Computed values

With r2SCAN, we obtain for germanium replacing aluminum in B2 PdAl (Pm-3m) (1 in 16) a density of states N(E) averaged over approximately E_F ± 0.4 eV of 0.322 states/eV per atom.

Calculations on In2Al5P2As5 (Cm) with PBEsol yield a theoretical largest E_g near the Fermi energy of 0.967 eV and a theoretical energy gap between occupied and unoccupied states of 0.967 eV.